DFT results

(10-10) face of α-quartz SiO2 carrying 7.6 vicinal silanol groups per nm², etch step (*O)SiF3 + HF(g) → *OH + SiF4(g) (HF breaking the last Si-O back bond, with a neighbouring group of the surface as the proton's relay; once the site has reacted with 2 HF), cell area 1.31 nm²
functional: r2SCAN+rVV10
highest occupied level of the slab relative to the vacuum level before reaction: -8.33 eV
slab conduction band minimum (CBM) including surface states, relative to vacuum, before reaction: -2.16 eV